Calculated properties

BaEu2Cu6Al3 (C2/m) by r2SCAN => formation energy -0.3 eV atom⁻¹
chalcopyrite CdGeP2 (I-42d), V substituting for Ge, 1 in 8 by HISS => calculated width of the largest electronic gap close to E_F 1.355 eV, calculated energy gap between occupied and unoccupied states 1.355 eV, M_tot per cell 1 μ_B, highest spin magnetic moment among all atomic sites 1.223 μ_B; vs observed: undoped CdGeP2 (I-42d): band gap 1.8 eV